Calculated properties

[vdW-DF-C09] intermetallic Rh7Ni2 (P-31m, no. 162) (remark: doubtful: it includes the strain energy of another functional's geometry): formation energy = 0.06 eV per atom
[r2SCAN+rVV10] La2Fe2P2N (C2/m, no. 12) (remark: doubtful: it includes the strain energy of another functional's geometry): formation energy = -1.05 eV per atom
[r2SCAN+rVV10] gallium tin telluride GaSnTe (R-3m, no. 166) (remark: doubtful: it includes the strain energy of another functional's geometry): formation energy = -0.20 eV per atom
[RPA@r2SCAN] Mg2Ir2Li3Zn (C222): formation energy = -0.16 eV per atom
[MACE-MPA-0 (machine-learned potential)] Sc5In2Al (I4/mmm) (remark: doubtful: it relaxed to a cell whose proportions differ from the given one's by over 8%): formation energy = -0.33 eV per atom
[DFT-LDA] Zn2Cd2SSeTe2 (P-4) (remark: doubtful: it includes the strain energy of another functional's geometry): formation energy = -0.48 eV per atom
[r2SCAN+rVV10] lutetium lead chloride Lu2PbCl2 (R-3m, no. 166): formation energy = -1.55 eV per atom
[r²SCAN] strontium platinum iodide Sr2PtI (P2_1/m, no. 11): formation energy = -1.30 eV per atom